HSE06 (relaxed in HSE06) predicts that an interstitial O2 molecule in amorphous Ga-Zn oxide (Ga:Zn = 1:2) (remark: a learned potential made the glass; not checked against measurements; it may sooner change its charge at most sites; a lower hop is often missed; one hop doesn't show how mobile it is; the sites that gave a value needn't be typical) has a standard deviation over sites beside voids of the lowest single-hop barrier (charge 0, O2 moves to another place) of 0.65 eV.

optB88-vdW//rev-vdW-DF2 gives HCO adsorbed on a Rh(111) slab already carrying 2.5 Me-amd per nm² (1.57 nm² cell, Me-amd: N,N'-dimethylacetamidinate) (remark: the same calculation in rev-vdW-DF2 missed its lab check on clean surfaces) a formation energy (against CH4(g), H2O(g) and H2(g)) of 1.02 eV.

DD-PBE0 on HSE06 geometries gives C_O-Sr_Hf in ordered Hf0.5Zr0.5O2 (Pc) (polar orthorhombic phase, Hf and Zr in alternate (001) planes, charge -1, spin 1/2, on the O site with 2 Hf and 1 Zr at a mean 2.11 Å, about C1 symmetry, nucleus: O with 2 Hf at 2.13 to 2.28 Å and 2 Zr at 2.18 to 2.20 Å, 2.62 Å from the atom with the most spin) an isotropic ¹⁷O hyperfine coupling a of -14.4 MHz, an axial ¹⁷O hyperfine coupling b (A∥ = a + 2b) of -4.37 MHz, a quadrupole coupling eQVzz/h of ¹⁷O of -1.32 MHz and a net spin on the atom (in its Voronoi cell) of 0.029 electrons.

transition-state theory with Eckart tunneling on ωB97M-V//ωB97X-D3(BJ) gives the gas-phase silylation ScCp2Cl + SiH4 → Sc(SiH3)CpCl + CpH (remark: not checked against measurements) a log10 of the rate constant in cm³ molecule⁻¹ s⁻¹ (100 °C, high-pressure limit) of -37.5, a log10 of the rate constant in cm³ molecule⁻¹ s⁻¹ (200 °C, high-pressure limit) of -31.2, a log10 of the rate constant in cm³ molecule⁻¹ s⁻¹ (300 °C, high-pressure limit) of -27.7 and a log10 of the rate constant in cm³ molecule⁻¹ s⁻¹ (400 °C, high-pressure limit) of -25.5.

PBE0-D3(BJ)/SMD//B3LYP-D4 gives aqueous oxidation of an edge Si(OH)F-Si linkage in an H-terminated 10-atom Si cluster that represents the (100) surface, by peracetic acid in the presence of HF (multi-step oxidation pathway, 3 extra explicit waters, 1 mol L⁻¹ pre-associated etchant) (remark: this method missed its lab check; the change with temperature is unreliable) a log10 of the Eyring rate per bond in s⁻¹ (80 °C, 1 mol/L of preassociated etchant) of 3.7.

HSE06 on r²SCAN geometries gives BP (F-43m) with S on 3.12% of the P sites (1.3×10²¹ cm⁻³) (periodic array of neutral dopants, at the undoped r2SCAN lattice, no spin-orbit coupling) (remark: not checked against measurements) a Fermi level above the conduction band edge (undoped host with as many electrons in rigid bands) of 0.310 eV and a density of states at the Fermi level (undoped host with as many electrons in rigid bands) of 6.9e+21 per eV per cm³.

r²SCAN-D4/SMD//B3LYP-D4 predicts that the aqueous cleavage of the Ge-O bond of Ge(OH)3-OGe(OH)3 (a cluster model of GeO2) by water (2 further explicit waters, in pure water, associative path) (remark: this method missed its lab check; the change with temperature is unreliable) has a log10 of the Eyring rate per bond in s⁻¹ (80 °C, in pure water) of 5.0 and a log10 of the Eyring rate per bond in s⁻¹ (160 °C, in pure water) of 4.4.

r²SCAN+rVV10 gives sphalerite-type GaN with Ca and Sn occupying 8.33% and 8.33% of the cation sublattice, respectively (relaxed lattice parameters and positions (zero stress), one Ga40Ca4Sn4N48 SQS, no configurational averaging) an effective coordination number of N of 3.8 and a mean bond length of N of 1.969 Å.

transition-state theory on r²SCAN+rVV10 gives the reaction Si-C + HBr → Si-Br + H-C of one molecule with one Si-C bond in amorphous Si40O40N18C10H14 cell representing SiOCN with 11 at.% H (for cleavage of one typical 1.86 Å bond between the Si under attack (bound to 2 O, 1 N, 1 C) and the departing C (bound to 2 H, 2 Si, at 109°, 110° and 112° to that bond)) (remark: not checked against measurements; the glass is a bond-switching model; may be several orders of magnitude too high; the highest of 2 saddles; a higher saddle may lie on the way; no tunnelling or back reaction) a log10 of the rate constant in s⁻¹ (once the molecule is beside the bond, 25 °C) of -21.7 and a log10 of the rate per bond in s⁻¹ (in equilibrium with the gas at 1 bar, 25 °C) of -21.7.

DD-RSH-CAM gives interstitial Ta in MgZnSe2 (P-4m2) (an ordered alloy) (remark: a lower state may be missing; this method missed its lab check) a lowest stable charge of 0.00 e.

binary-encounter-Bethe (BEB) theory on G0W0 levels//ωB97X-D3(BJ) gives gaseous La(SH)3 (name: tris(sulfanyl)lanthanum) (remark: not checked against measurements) a total electron-impact ionization cross section at 70 eV of 19.2 Å², a total electron-impact ionization cross section at 100 eV of 17.7 Å², a total electron-impact ionization cross section at 200 eV of 13.1 Å², a total electron-impact ionization cross section at 500 eV of 7.27 Å² and a total electron-impact ionization cross section at 1000 eV of 4.31 Å².

PBEsol ΔSCF on r²SCAN+rVV10 geometries gives a surface Zr atom (bonded to 6 O, and to O of the adsorbate; 1.3 Å below the adsorbate-free surface's top heavy atom) beside reacted SOCl2 (split into OS (on O and Zr), HCl (with H from the slab, on Zr) and Cl (on Zr)) on hydroxylated monoclinic ZrO2(-111), with 4.5 bridging OH per nm² (coverage 0.75 per nm²) (remark: its lab check passed, but had no case like this; other products may be lower; less sure for a transition metal in a compound) a core-level Zr 3d5/2 binding-energy shift (relative to the substrate's own line) of 0.32 eV.

r²SCAN ΔSCF on r²SCAN+rVV10 geometries gives a C atom (in C5H5Mg; bonded to H, 2 C and Mg; one of 5 alike) of the adsorbed product of the step O-H* + MgCp2 → O-Mg(C5H5)* + CpH on hydroxylated cubic bixbyite In2O3(111) (3.4 bridging OH/nm²) (θ = 0.56 nm⁻²) (remark: its lab check passed, but had no case like this; the product may have lower forms) a core-level C 1s binding energy (from the vacuum level of the adsorbate-free surface, calibrated to one measured line) of 288.52 eV.

HSE06 gives C_O-C_O in alpha-Al2O3 (R-3c) (charge 0, spin 1, about C1 symmetry, nucleus: O with 4 Al at 1.83 to 2.06 Å, 3.48 Å from the atom with the most spin) a principal ¹⁷O hyperfine value (smallest in size) of -7.31 MHz, a principal ¹⁷O hyperfine value (middle in size) of -7.36 MHz, a principal ¹⁷O hyperfine value (largest in size) of -12.9 MHz and a core-polarization part of the isotropic ¹⁷O hyperfine coupling of 1.23 MHz.

binary-encounter-Bethe (BEB) theory on G0W0 levels//ωB97X-D3(BJ) gives gaseous Ga(iPr) (name: isopropylgallium) (remark: this method missed its lab check) a peak total electron-impact ionization cross section of 12.9 Å².

optB88-vdW on rev-vdW-DF2 geometries gives an ordered monolayer of the carboxylic acid C7H6O2 (R-COOH → RCOO* + ½ H2, R = phenyl) on unmodified niobium (110) (3.72 molecules/nm², 2 per cell) (remark: not checked against measurements; a carboxylate has bent over, and binds through its carbon too) a reaction energy per molecule (from the uncoated surface and the gas, negative if favourable) of -3.57 eV.